Computed values

Calculations on an unsupported (100) film with a thickness of 1.94 nm, made of IrSi (space group Pnma) (21-atomic-layer slab, Si-terminated on both sides, unrelaxed spacing of 1.00 Å to the subsurface Ir layer) with PBEsol on rescaled r2SCAN geometries yield a DOS at EF of 0.427 states/(eV atom).
With RPBE//rev-vdW-DF2, we obtain for the reaction Ti(cyclo[CCHCHCHCH])* → Ti* + cyclo[CCHCHCHCH]* on Al-terminated γ-TiAl(110) precovered with 15.3 Al per nm² (1.37 nm² cell) (remark: this method puts whole depositions too far uphill; the surface itself rearranges; the layer rearranges into a higher form than its reference, and a lower one may exist) a reaction energy for separately adsorbed reactants and products of 1.89 eV.
With harmonic transition-state theory on rev-vdW-DF2, we obtain for the decomposition of surface-bound CH3CH(CH3)OH to surface-bound CH3CH(CH3)O and H on Mo(110) with 10.7 coadsorbed F atoms per nm² (simulation cell of 1.12 nm² in the surface plane) (remark: this method missed its lab check on clean surfaces' barriers; the layer has a lower arrangement that the search missed; the barrier may be too high, as the path starts above the reactants' lowest state; may be too fast, as any rise to the separated fragments isn't counted) a log10 of the forward rate constant in s⁻¹ at 200 °C of 6.0, a log10 of the forward rate constant in s⁻¹ at 300 °C of 7.2 and a log10 of the forward rate constant in s⁻¹ at 400 °C of 8.1.
With DFT-r2SCAN, we obtain for a Ga atom (neighbours O at 1.83, 1.85, 1.89 and 1.91 Å; nearest metal Ga at 3.04 Å; 3.76 Å from the defect) at an O vacancy (charge +2; the missing O was bonded to 1 In and 2 Ga; nearest metals In at 2.1 Å, Ga at 2.2 Å, Ga at 2.4 Å, Ga at 3.0 Å and Ga at 3.7 Å) in amorphous ternary oxide containing indium and gallium in a mole ratio of 1 to 2 (remark: not checked against measurements; a learned potential made the glass; includes a lasting rearrangement of the glass; without the cell's charged background, about 0.2 eV higher per unit of positive charge; with the core hole its sign may differ) an initial-state Ga 1s binding energy relative to the average for gallium in the defect-free film of 0.50 eV and a Ga 1s BE shift (initial state only, same atom, defective minus pristine) of 0.77 eV.
With PBEsol on HSE06 geometries, we obtain for the vacancy-silicon pair (V_O–Si_La) in A-La2O3 (charge +2, spin 1/2, on the O site with 6 La at a mean 2.73 Å, about Cs symmetry, nucleus: La with 7 O at 2.35 to 2.85 Å, 3.81 Å from the atom with the most spin, mean of 2 alike) (remark: the isotropic part lacks core polarization) an isotropic HFCC for lanthanum-139 of 19.3 MHz and an anisotropic ¹³⁹La hyperfine coupling constant b (A∥ = a + 2b) of 0.19 MHz.
Calculations on an O atom (bonded to 2 In and 1 Ga at 1.84 to 2.13 Å) in amorphous mixed oxide of indium, gallium and zinc in the atomic proportions 2:3:1 (quenched, defect-free, sample ID 8) with HSE06 on r2SCAN geometries (remark: such values missed their lab check; a learned potential made the glass) yield a ¹⁷O quadrupole coupling constant (C_Q) of 6.33 MHz.
With ωB97M-V/C-PCM//B3LYP-D4, we obtain for the aqueous cleavage of the Si-O bond of Si(CH3)(OH)2-OSiH3 (a cluster model of a low-k organosilicate) by H2O2 (keeping its O-O bond) (extra explicit waters: 3, etchant: 1 M, mechanism: associative) (remark: this method missed its lab check; in ωB97M-V/SMD it lies below a neighboring minimum, so is no barrier from that side) a ΔG_TS1 vs. isolated reactants (Si–O bond making plus 2 H transfers, T = 25 °C) of 101.1 kJ/mol and a ΔG of TS2 vs. separated reactants (H transfer, 25 °C) of 99.0 kJ/mol.
Calculations on F on O's site next to Mg on Hf's site in HfO2 (space group Pca21) (in its lowest form at each charge) with DFT-r2SCAN (remark: one charge would lose its carrier to a band; not checked against measurements) yield an ε(1−/3−) − Ev of 4.96 eV, a pressure derivative of the (-1/-3) level position above the valence-band maximum of 18 meV/GPa and a pressure coefficient of the depth of the (-1/-3) charge transition level below the conduction band edge of -7 meV/GPa.
With DD-PBE0 on HSE06 geometries, we obtain for the indium-iron pair (In_Ga–Fe_Ga) in GaN (charge 0, spin 5/2, about Cs symmetry, nucleus: Ga with 4 N at 1.94 to 1.95 Å, 3.17 Å from the atom with the most spin, mean of 2 alike) (remark: the isotropic part lacks core polarization) a gallium-69 contact hyperfine constant of 6.76 MHz and a dipolar hyperfine coupling T(⁶⁹Ga) (A∥ = A_iso + 2T) of 0.97 MHz.
Calculations on the binding of C6H4O2²⁻ to [Sn(C6H4O2)(H2O)2] in water to give [Sn(C6H4O2)2]²⁻ and 2 H2O (ligand, in any protonation state: catecholate) with r2SCAN-D4/SMD//B3LYP-D4 with no outer waters (remark: the same calculation in ωB97M-V/SMD missed its lab check; the method's mean absolute error on like measurements is 10.1 log units) yield a base-10 logarithm of the binding constant K at 25 °C of 20.7.
Calculations on inward diffusion of H at the Al-terminated Al3Ti(110) surface (the most weakly bound atom of an adsorbed layer of 10.0 H atoms/nm² (7 per cell), with the others left on the surface, from its most stable site up to 2.15 Å deep to that 2.15 to 5 Å deep) with rev-vdW-DF2 (remark: not checked against measurements) yield an overall classical barrier height (ZPE excluded) of 0.98 eV, a ZPE correction to Ea of -0.02 eV and a pre-exp. factor (300 °C) of 9.4e+12 s⁻¹.
With G0W0@ωB97X-D3(BJ)//ωB97X-D3(BJ), we obtain for gaseous TiCl3(NHtBu) (name: (tert-butylamido)trichlorotitanium) (remark: not checked against measurements) a BE of occupied level 13 (levels counted from the highest, degeneracies grouped) of 14.8 eV, a BE of occupied level 14 (levels counted from the highest, degeneracies grouped) of 15.8 eV, a BE of occupied level 15 (levels counted from the highest, degeneracies grouped) of 16.0 eV, a BE of occupied level 16 (levels counted from the highest, degeneracies grouped) of 16.7 eV, a BE of occupied level 17 (levels counted from the highest, degeneracies grouped) of 19.1 eV and a BE of occupied level 18 (levels counted from the highest, degeneracies grouped) of 22.9 eV.